First-principles data

[ωB97M-V//ωB97X-D3(BJ)] gas-phase reaction La(NH2)2⁻ → La(NH2) + NH2⁻ (remark: not checked against measurements): dissociation energy at 0 K = 3.76 eV
[PBEsol + Boltzmann transport with a constant mean free path] rock-salt LuTe, r2SCAN-optimized geometry (remark: the same calculation in r2SCAN missed its lab check; without dispersion, so weakly bound layers or chains may lie too far apart; the lattice has imaginary phonons at 295 K in one or more functionals): ordinary weak-field Hall coefficient at 295 K (negative if electron-like) = -2.58 ×10⁻¹⁰ m³/C
[rev-vdW-DF2] CH3CH(CH2)NC(CH3)NCH(CH3)CH3_ads → CH3CH(CH3)NC(CH3)NC(CH2)CH3_ads + H_ads on aluminum-terminated theta-phase CuAl2(001) (remark: not checked against measurements): reaction energy (each species adsorbed separately) = 0.32 eV
[RPBE on r2SCAN+rVV10 geometries] shorted parallel-plate capacitor made of (0001)-oriented WZ Al0.67Sc0.33N and (001)-oriented, aluminum-terminated RuAl electrodes, monodomain layer 8 cation planes thick, lower-fraction cation ordered into zigzag chains, abrupt junctions, RuAl (CsCl prototype) strained to be commensurate with the layer (remark: the same calculation in HSE06 missed its lab check; the electrode is strained by up to 5.5%): electron barrier (interface that the polarization points away from) = 0.66 eV, electron barrier (interface that the polarization points toward) = 0.71 eV, hole barrier (interface that the polarization points away from) = 2.30 eV, hole barrier (interface that the polarization points toward) = 2.25 eV
[rev-vdW-DF2] step in which adsorbed CHCHCHC and adsorbed O react to give adsorbed CCHCHC and adsorbed OH on Ru(10-11) (remark: not checked against measurements): reaction energy (each species adsorbed separately) = 0.15 eV
[rev-vdW-DF2 on r2SCAN+rVV10 geometries] single W atom on free-standing graphene with a single C vacancy (biaxial tension, 2%) (remark: the same calculation in r2SCAN+rVV10 missed its lab check): binding energy (at its deepest site, against the free atom, positive if bound) = 9.42 eV, energy relative to the free atom (at the transition state for passing through) = -5.70 eV, energy relative to an adatom on the pristine sheet (at its deepest site) = -8.61 eV, energy relative to an adatom on the pristine sheet (at the transition state for passing through) = -4.89 eV
[ωB97X-D3(BJ)] gaseous GeF3Cl⁺, doublet, cation of: chlorotrifluorogermane: Hirshfeld charge on the Ge atom = 0.86 e, Hirshfeld charge on each F atom = -0.12 e, Hirshfeld charge on the Cl atom = 0.49 e, Hirshfeld spin population on the Ge atom = 0.02, Hirshfeld spin population on each F atom = 0.00, Hirshfeld spin population on the Cl atom = 0.97
[ωB97M-V/SMD//B3LYP-D4 with no outer waters] complexation reaction [Fe(C3H2O4)(H2O)4]⁺ + C3H2O4²⁻ → [Fe(C3H2O4)2(H2O)2]⁻ + 2 H2O in water, ligand, in any protonation state: malonate (remark: this method missed its lab check; the method's mean absolute error on like measurements is 8.1 log units): log10 of the binding constant at 25 °C = 19.3, standard Gibbs energy of reaction at 25 °C = -110.4 kJ/mol
[scalar-relativistic r2SCAN] Zn + In system (two neutral atoms in free space), lowest-energy electronic solution found, vs. two non-interacting atoms (remark: not checked against measurements): interaction energy (1.3 Å apart) = 42.53 eV, interaction energy (1.4 Å apart) = 27.64 eV, interaction energy (1.5 Å apart) = 18.21 eV, interaction energy (1.6 Å apart) = 11.92 eV, interaction energy (1.8 Å apart) = 4.968 eV, interaction energy (2 Å apart) = 1.847 eV
[HSE06 (partly with r2SCAN force constants) + T-matrix and Boltzmann transport] 3C-SiC (space group F-43m), Zr on C's site, charge +2, Zr relaxed off the site, like an interstitial beside a vacancy, no free-carrier scattering, 1e20 defects/cm³ (remark: the same calculation in r2SCAN missed its lab check on dopants that give free carriers; the defect's scattering is probably a little low; may not be converged in the phonon mesh; from a small supercell, whose images affect the defect strongly): reduction of the lattice thermal conductivity at 300 K = 71 %, added thermal resistivity at 300 K = 4.4 m K/kW
[DFT (r2SCAN)] amorphous In-Ga-Zn oxide (In:Ga:Zn = 1:3:6), Zn atom (bonded to 4 O; 3.45 Å from the defect) at interstitial H (charge -1; as H on metal; nearest metals Ga at 1.6 Å, Zn at 2.0 Å, Zn at 2.1 Å, Zn at 3.2 Å and Zn at 3.3 Å) (remark: not checked against measurements; a learned potential made the glass; usually not the lowest form at this charge; without the cell's charged background, about 0.2 eV higher per unit of positive charge; with the core hole its sign may differ): initial-state Zn 1s binding-energy shift (relative to its element's mean in the defect-free film) = -0.06 eV, initial-state Zn 1s binding-energy shift (relative to the same atom without the defect) = -0.19 eV
[ωB97M-V//ωB97X-D3(BJ)] breakup of the free negative ion PtO3⁻ into PtO2 and O⁻ fragments (remark: not checked against measurements): dissociation energy at 0 K = 4.14 eV
[r2SCAN+rVV10] wurtzite Al0.75Sc0.25N doped with 8.33% B on the cation sites, (0001) film, +1% epitaxial strain, one Al32Sc12B4N48 SQS supercell, single-domain state (remark: not checked against measurements): elastic constant C11 = 293 GPa, elastic constant C12 = 132 GPa, elastic constant C13 = 121 GPa, elastic constant C33 = 221 GPa, elastic constant C44 = 107 GPa
[ωB97M-V//ωB97X-D3(BJ)] dissociative electron attachment to gas-phase SiOCl yielding Cl⁻ and SiO (remark: not checked against measurements): thermochemical threshold energy at 0 K = -1.82 eV
[a collision-limit estimate on ωB97M-V//PBE0-D3(BJ)] gas-phase reaction Cd(NEtMe)2 → Cd(NEtMe) + NEtMe (remark: not checked against measurements; unsure, as CCSD(T) disagrees): log10 of an upper bound on the high-pressure rate constant in s⁻¹ (200 °C) = -5.2, log10 of an upper bound on the high-pressure rate constant in s⁻¹ (300 °C) = -0.7, log10 of an upper bound on the high-pressure rate constant in s⁻¹ (400 °C) = 2.5
[HSE06 on r2SCAN geometries] In2O3 (amorphous), O atom (bonded to 4 In; 2.48 Å from the defect) at an O vacancy (charge +2; the missing O was bonded to 4 In; nearest metals In at 2.0 Å, In at 2.4 Å, In at 2.5 Å, In at 2.7 Å and In at 3.2 Å) (remark: such values missed their lab check; a learned potential made the glass; includes a lasting rearrangement of the glass; the sign means little, as η is near 1): quadrupole coupling C_Q of ¹⁷O = -1.08 MHz
[transition-state theory on rev-vdW-DF2//r2SCAN+rVV10] Cu2O(100) with 5.6 bridging OH per nm² (a model of copper's native oxide), MoCl5 adsorbed on a full inhibitor layer of butylphosphonic acid (bound by BuPO3H2 + OH* → PC4H10O3* + H2O; 5.6 per nm²), less one molecule per cell,, 1.43 nm² cell (remark: not checked against measurements; its electronic state is in doubt; the adsorbed precursor is ionized, so this holds only at about one per cell; the reference layer relaxed to a lower form; with estimated vibrations): Arrhenius activation energy of molecular desorption (400 °C) = 0.80 eV, log10 of the rate constant of molecular desorption in s⁻¹ (250 °C) = 8.6, log10 of the rate constant of molecular desorption in s⁻¹ (400 °C) = 10.4, log10 of the rate constant of molecular desorption in s⁻¹ (550 °C) = 11.5
[ωB97X-D3(BJ)] intermediate of the gas-phase oxidative addition Rh(acac)(CO) + CH4 → RhH(acac)(CH3)(CO), singlet, with both the old and the new bonds; acac: acetylacetonate: entropy at 298 K and 1 bar relative to the separated reactants = -128.1 J/(mol K), total Hirshfeld charge on the first reactant's atoms = -0.07 e
[RPBE] Ta (space group #229), (123)[11-1] shear loading, all other σij = 0 (remark: the structure may change to another form before the highest stress): true shear stress (at 11.4% shear strain) = 4.46 GPa, true shear stress (at 12.2% shear strain) = 4.57 GPa, true shear stress (at 14% shear strain) = 5.17 GPa, true shear stress (at 17.5% shear strain) = 6.93 GPa, true shear stress (at 21% shear strain) = 8.53 GPa, true shear stress (at 23.4% shear strain) = 9.03 GPa
[harmonic transition-state theory on optB88-vdW//rev-vdW-DF2] elementary step CoCl2* → CoCl* + Cl* at the Al/Co-terminated (110) surface of CoAl (remark: the same calculation in rev-vdW-DF2 missed its lab check on barriers; the program warned about an electronic state; it probably has a faster way to split; no saddle was found on the path): log10 of the backward rate constant in s⁻¹ (300 °C, per site at unit coverages) = 8.0
[r2SCAN-D4//ωB97X-D3(BJ)] gas-phase dissociative ionization e⁻ + PH(OMe) → PH⁺ + OCH3 + 2 e⁻ (remark: not checked against measurements): thermochemical threshold energy at 0 K = 13.54 eV
[HSE06 on r2SCAN geometries] a-InZnO (In:Zn = 1:2), O atom (bonded to 3 In and 1 Zn; 3.97 Å from the defect) at interstitial H (charge -1; as H on metal; nearest metals Zn at 1.6 Å, In at 2.3 Å, In at 2.5 Å, Zn at 2.8 Å and In at 3.1 Å) (remark: such values missed their lab check; a learned potential made the glass; the structure isn't a minimum in HSE06; usually not the lowest form at this charge; includes a lasting rearrangement of the glass; the sign means little, as η is near 1): quadrupole coupling C_Q of ¹⁷O = 1.79 MHz
[PBEsol ΔSCF on HSE06+D3(BJ) geometries] amorphous Al2O3/monolayer MoS2 stack, O atom (bonded to 3 Al at 1.76 to 1.84 Å; 1.9 Å into the amorphous Al2O3 from the interface) in a stack (remark: atoms' shifts narrowly missed their lab check; one small model of the interface): core-level O 1s binding-energy shift (relative to the mean line inside the amorphous Al2O3) = 0.17 eV, initial-state part of the O 1s shift (relative to the mean line inside the amorphous Al2O3) = 0.21 eV, final-state (screening) part of the O 1s shift (relative to the mean line inside the amorphous Al2O3) = -0.04 eV
[PBE0-D3(BJ)] gas-phase reaction Ir(acac)(C4H6) → Ir(acac) + butadiene, C4H6: butadiene, acac: acetylacetonato: shortest Ir-C distance to the leaving ligand in the reactant = 2.072 Å, longest Ir-C distance to the leaving ligand in the reactant = 2.098 Å, total Wiberg-Mayer bond order to the leaving ligand = 2.25, Bader charge on the leaving ligand in the reactant = -0.18 e, electronic dissociation energy to unrelaxed fragments = 640 kJ/mol
[rev-vdW-DF2] Ta((CH3)3CN)(HN(CH3)2)(N(CH3)2)2N adsorbed on N-terminated ε-TaN(10-11) (remark: this method missed its lab check): formation energy (against Ta(s), CH4(g), NH3(g) and H2(g)) = 2.80 eV
[B2GP-PLYP-D3(BJ)//ωB97X-D3(BJ)] gas-phase dissociative electron attachment e⁻ + AlMe3(NH3) → AlMe3⁻ + NH3 (remark: not checked against measurements): thermochemical threshold energy at 0 K = 1.09 eV
[rev-vdW-DF2] SiH* → H* + Si* on Ni-terminated δ-Ni2Si(100) (b < a < c setting): Si-H distance in the transition state (breaking bond) = 1.91 Å, magnitude of the transition state's imaginary frequency (rigid slab) = 366 cm-1, net Bader charge on the adsorbate in the transition state = 0.32 e, zero-point correction to the forward barrier = -0.07 eV
[DFT (r2SCAN)] a-In-Ga-Zn-O (In:Ga:Zn = 2:1:1) containing an H_i defect, -1 charge state, OH with O bonded to In×3 (2.24/2.35/2.48 Å), d(H···O) = 2.55 Å to the next O (remark: a learned potential made the glass; this method's wavenumbers just missed their lab check): harmonic O-H stretch wavenumber = 3720 cm-1, O-H bond length = 0.968 Å, Bader charge of H = 0.56 e
[RPBE//r2SCAN+rVV10] fluorinated m-HfO2(-111) with 18.3 F/nm², reaction Hf(acac)4* → Hf vacancy + Hf(acac)4(g) at a top Hf atom (originally bonded to already come out onto the surface, 6.3 Å from its site, and has 6 F), for a reconstructed variant of the surface, lateral cell area 1.31 nm² (remark: not checked against measurements; a state may be metastable; crowded by its periodic images; the surface has many rebuilt forms, and lower ones may exist; the surface is metastable, as it has a lower form): desorption energy of the etch product = -0.99 eV
[r2SCAN+rVV10] single-layer MoS2 with 0.7 adsorbed O atoms per nm², cell area 1.40 nm²: mean Bader charge (added O bonded to 1 S) = -1.22 e, mean O-S bond length (added O bonded to 1 S) = 1.472 Å
[ωB97M-V/SMD//B3LYP-D4 with no outer waters] aqueous reaction of [Cu(H2O)4]⁺ with CH4N2O to form [Cu(CH4N2O)(H2O)2]⁺ and 2 H2O, ligand, in any protonation state: urea (remark: this method missed its lab check; the method's mean absolute error on like measurements is 8.1 log units): log10 of the binding constant at 25 °C = 1.4, standard Gibbs energy of reaction at 25 °C = -8.1 kJ/mol
[HSE06 on r2SCAN geometries] In-Ga-Zn oxide (amorphous, 1:2:1 metal atomic ratio), Zn atom (neighbours O at 1.92, 1.93, 1.94 and 1.99 Å; nearest metal Ga at 3.01 Å; 4.82 Å from the defect) at an O vacancy (charge +1; the missing O was bonded to 2 Ga and 1 Zn; nearest metals Zn at 1.8 Å, Ga at 1.9 Å, Ga at 2.3 Å, Ga at 2.9 Å and Ga at 3.6 Å) (remark: a learned potential made the glass; this form is never the stable one in HSE06): net s spin on the atom (in its PAW sphere) = 0.003 electrons, net p spin on the atom (in its PAW sphere) = 0.003 electrons, net d spin on the atom (in its PAW sphere) = 0.002 electrons